Computed values

r2SCAN gives Cs2TlHg2F7 (#139) a distance to the next valence band of 0.00 eV.
r2SCAN predicts that Zr4CoAg (#124) has a mean Bader charge (Zr) of 0.79 e, a mean Bader charge (Co) of -1.90 e and a mean Bader charge (Ag) of -1.25 e.
r2SCAN predicts that LaNiPdSi2 (#119) has a plasma frequency of 4.81 eV, a rms Fermi velocity of 4.90 ×10⁵ m/s, a resistivity times mean free path of 11.5 ×10⁻¹⁶ Ω m², a lowest plasma frequency of 4.30 eV, a highest plasma frequency of 5.68 eV and a resistivity times mean free path along best axis of 8.92 ×10⁻¹⁶ Ω m².
r2SCAN+rVV10 predicts that Ba2Hf3S8 (#12) has a nearest neighbours (Hf–S) of 2.49 Å and a nearest neighbours (Ba–S) of 3.06 Å.
r2SCAN+rVV10 gives La2AlSb4 (#115) an elastic constant (C11) of 107 GPa, an elastic constant (C12) of 49.3 GPa, an elastic constant (C13) of 41.9 GPa, an elastic constant (C33) of 71.0 GPa, an elastic constant (C44) of 41.1 GPa and an elastic constant (C66) of 47.2 GPa.
r2SCAN predicts that LiTaFeGe (#216) has an electrons per atom (filled shells, Ge 4p) of 3.3 and a band centre from the valence band top (filled shells, Ge 4p) of -3.73 eV.
r2SCAN gives YNb4S8 (#194) a resistivity times mean free path along worst axis of 154 ×10⁻¹⁶ Ω m² and a spin polarisation of current of 9 %.
r2SCAN predicts that Zr2Co2Ag (#127) has a volume of 16.7 Å³/atom.
r2SCAN+U gives Tl2Ni2O5 (#123) an electrons per atom (filled shells, O 2p) of 5.0 and a band centre from the Fermi level (filled shells, O 2p) of -3.02 eV.
r2SCAN predicts that Sc2CoPdC (P4/mmm) has a largest spin moment within a sphere of 1.02 μB.
r2SCAN+rVV10 predicts that C12H22Co5O14 (#2) has an electron mass (at 16° from [110]) of 24 m_e and an electron mass (at 10° from [1−10]) of 40 m_e.
r2SCAN predicts that Sc6CuTe2 (P-62m) has a bulk modulus of 76 GPa.
r2SCAN gives ScPd15Zn4 (#123) a unscreened plasma energy of free electrons of 4.38 eV, a least unscreened plasma energy over polarisations of 3.76 eV, a plasmonic quality −ε1/ε2 at 633 nm of 0.18, a sunlight absorbed by an opaque piece of 34 %, a daylight through a 10 nm film of 23 % and a width of hyperbolic range of 0.00 eV.
r2SCAN+U predicts that TlPuV2O8 (C2/m) has a mean Bader basin volume (Tl) of 31.2 Å³, a mean Bader basin volume (Pu) of 14.8 Å³, a mean Bader basin volume (V) of 7.8 Å³ and a mean Bader basin volume (O) of 18.0 Å³.
r2SCAN shifted to the HSE06 gap predicts that Ca2Sn3O8 (#186) has a refractive index at 589 nm (across c) of 1.88 and a refractive index at 589 nm (along c) of 1.80.
r2SCAN predicts that Ca2Ga (#62) has a mean Bader basin volume (Ca) of 17.4 Å³ and a mean Bader basin volume (Ga) of 52.5 Å³.